{"compound": "gaseous FeH(CO)⁻", "system": "triplet, anion of: carbonylhydridoiron", "method": "ωB97X-D3(BJ)", "Fe–H separation [angstrom]": 1.661, "Fe–C separation [angstrom]": 1.737, "C-Fe-H bond angle [°]": 180}
{"compound": "gaseous FeH(CO)⁺", "system": "quintet, cation of: carbonylhydridoiron", "method": "ωB97X-D3(BJ)", "Fe–H separation [angstrom]": 1.573, "Fe–C separation [angstrom]": 2.193, "C-Fe-H bond angle [°]": 141}